Calculated properties

Task: estimate the SevenNet-0 (machine-learned potential) result for tetragonal Hf4NiSn (P4/mcc, tetragonal).
Answer: shear modulus (VRH average) 19.87 GPa, E_VRH 56.18 GPa, C11 133.1 GPa, C12 106.3 GPa, C13 90.80 GPa and C33 134.6 GPa

Q: What does PBEsol give for LaZrSbO6 (P312)?
A: The shear modulus (VRH average) is 53.16 GPa, the E_VRH is 140.8 GPa, the C11 is 246.3 GPa, the C12 is 126.7 GPa and the C13 is 94.03 GPa.

Q: What does MACE-MPA-0+D3(BJ) (machine-learned potential) give for monoclinic ordered WS1.5Te0.5 (P2/m, monoclinic)?
A: The shear modulus (VRH average) is 32.55 GPa, the E_VRH is 84.38 GPa, the maximum phonon frequency at Γ (simulation cell) is 421.1 1/cm and the ν_VRH is 0.296.

Q: What does SevenNet-0 (machine-learned potential) give for Ti2Au2AlIn (Amm2)?
A: The shear modulus (VRH average) is 25.69 GPa, the E_VRH is 72.67 GPa, the mixing energy relative to TiAuAl and TiAuIn in the P63/mmc structure is 14.56 meV atom⁻¹, the ν_VRH is 0.414, the polycrystalline P-wave velocity is 4.200 km s⁻¹ and the transverse wave speed cT in a polycrystalline solid is 1.606 km s⁻¹.

Q: What does PET-OMAD-S (machine-learned potential) give for tetragonal Ba2MgZn3Si4 (P-4m2, tetragonal)?
A: The shear modulus (VRH average) is 39.82 GPa, the E_VRH is 97.90 GPa, the C11 is 99.02 GPa, the C12 is 39.53 GPa, the C13 is 39.73 GPa and the C33 is 106.3 GPa.

Task: estimate the PET-OMat-S (machine-learned potential) result for tetragonal Pd2AuGa2 (P4/mbm, tetragonal).
Answer: shear modulus (VRH average) 33.81 GPa, E_VRH 93.38 GPa, C11 169.3 GPa, C12 107.4 GPa, C13 117.9 GPa and C33 152.7 GPa

Q: What does MEAM (force field) give for tetragonal Pt5Cu4 (I4/mmm, tetragonal)?
A: The shear modulus (VRH average) is 47.57 GPa, the E_VRH is 132.3 GPa, the C11 is 292.5 GPa, the C12 is 157.6 GPa, the C13 is 177.0 GPa and the C33 is 216.3 GPa.

Task: estimate the PET-OMat-S+D3(BJ) (machine-learned potential) result for monoclinic Na3FeSiCO7 (P2_1/m, monoclinic) (remark: not the ground state).
Answer: shear modulus (VRH average) 26.76 GPa, E_VRH 71.71 GPa, ν_VRH 0.340, polycrystalline P-wave velocity 6.040 km s⁻¹, transverse wave speed cT in a polycrystalline solid 2.974 km s⁻¹ and ΘD (elastic) 438.0 K

Task: estimate the rVV10 result for rhombohedral SrS2O6 (R3, rhombohedral).
Answer: shear modulus (VRH average) 4.37 GPa, E_VRH 11.49 GPa, C11 29.92 GPa, C12 19.10 GPa and C13 -1.38 GPa

Task: estimate the PET-OMat-S (machine-learned potential) result for orthorhombic Hf2ZrCoCu2Al3 (Amm2, orthorhombic).
Answer: shear modulus (VRH average) 59.98 GPa, E_VRH 155.3 GPa, ν_VRH 0.295, polycrystalline P-wave velocity 5.018 km s⁻¹, transverse wave speed cT in a polycrystalline solid 2.707 km s⁻¹ and ΘD (elastic) 356.1 K

Task: estimate the PET-MAD-S 1.6 (machine-learned potential) result for orthorhombic HfZrIn2N4 (Imma, orthorhombic).
Answer: shear modulus (VRH average) 123.1 GPa, E_VRH 305.8 GPa, maximum phonon frequency at Γ (simulation cell) 508.0 1/cm, mixing energy relative to HfInN2 and ZrInN2 in the P4/nmm structure -3.164 meV atom⁻¹, ν_VRH 0.242 and polycrystalline P-wave velocity 6.226 km s⁻¹

Q: What does MACE-MPA-0 (machine-learned potential) give for YNiZn4 (P-6m2)?
A: The shear modulus (VRH average) is 51.95 GPa, the E_VRH is 131.0 GPa, the C11 is 156.5 GPa, the C12 is 63.33 GPa, the C13 is 54.28 GPa and the C33 is 166.5 GPa.